Calculated properties

r²SCAN+rVV10 with HSE06 band edges predicts that P63/mmc K3Sb(0001) on I-42d CuInSe2(103) has a valence band discontinuity ΔEv (positive if higher in K3Sb) of 0.224 eV and a conduction band discontinuity ΔEc (positive if higher in K3Sb) of 0.351 eV.
r²SCAN+rVV10 with HSE06 band edges gives hexagonal Li3P(0001) grown on hexagonal InN(0001)A a valence band discontinuity ΔEv (positive if higher in Li3P) of 0.966 eV and a conduction band discontinuity ΔEc (positive if higher in Li3P) of 1.57 eV.
r²SCAN+rVV10 with HSE06 band edges predicts that hexagonal K3Bi(10-11) grown on monoclinic Ga2O3(100) has a valence band discontinuity ΔEv (positive if higher in K3Bi) of 3.90 eV and a conduction band discontinuity ΔEc (positive if higher in K3Bi) of -0.0968 eV.
r²SCAN+rVV10 with HSE06 band edges gives rock-salt LiF(100) grown on hexagonal BeO(10-10) a valence band discontinuity ΔEv (positive if higher in LiF) of -1.89 eV and a conduction band discontinuity ΔEc (positive if higher in LiF) of 0.365 eV.
r²SCAN+rVV10 with HSE06 band edges gives orthorhombic PbBi2S4(001) grown on cubic GaAs(100), coincidence cell 2 a valence band discontinuity ΔEv (positive if higher in PbBi2S4) of -0.857 eV and a conduction band discontinuity ΔEc (positive if higher in PbBi2S4) of -0.881 eV.
r²SCAN+rVV10 with HSE06 band edges gives orthorhombic GaO2H(100) grown on hexagonal MgTe(10-10) a valence band discontinuity ΔEv (positive if higher in GaO2H) of -3.22 eV and a conduction band discontinuity ΔEc (positive if higher in GaO2H) of -0.813 eV.
r²SCAN+rVV10 with HSE06 band edges predicts that trigonal Si3N4(10-10) grown on c-BN(110) has a valence band discontinuity ΔEv (positive if higher in Si3N4) of 0.351 eV and a conduction band discontinuity ΔEc (positive if higher in Si3N4) of 0.702 eV.
r²SCAN+rVV10 with HSE06 band edges predicts that rock-salt MgO(100) grown on tetragonal Ba3In2O6(001) has a valence band discontinuity ΔEv (positive if higher in MgO) of 0.102 eV and a conduction band discontinuity ΔEc (positive if higher in MgO) of 4.68 eV.
r²SCAN+rVV10 with HSE06 band edges gives I4/mmm Na2HgO2(110) on I-42d AgInS2(110) a valence band discontinuity ΔEv (positive if higher in Na2HgO2) of -1.32 eV and a conduction band discontinuity ΔEc (positive if higher in Na2HgO2) of 0.0212 eV.
r²SCAN+rVV10 with HSE06 band edges gives hexagonal K3Sb(0001) grown on cuprite Cu2O(111) a valence band discontinuity ΔEv (positive if higher in K3Sb) of 0.141 eV and a conduction band discontinuity ΔEc (positive if higher in K3Sb) of -0.943 eV.
r²SCAN+rVV10 with HSE06 band edges predicts that I-42d MgSiAs2(110) on P-3m1 Ho2O2Se(0001) (remark: 4f levels left out) has a valence band discontinuity ΔEv (positive if higher in MgSiAs2) of 0.579 eV and a conduction band discontinuity ΔEc (positive if higher in MgSiAs2) of -0.627 eV.
r²SCAN+rVV10 with HSE06 band edges gives trigonal Mg4Ta2O9(0001) grown on rhombohedral La2GeI2(0001) a valence band discontinuity ΔEv (positive if higher in Mg4Ta2O9) of -1.32 eV and a conduction band discontinuity ΔEc (positive if higher in Mg4Ta2O9) of 3.93 eV.